DFT results

Task: estimate the PBEsol result for SrGa2Al2 (space group C2/m, no. 12).
Answer: shortest interatomic distance d_min 2.556 angstrom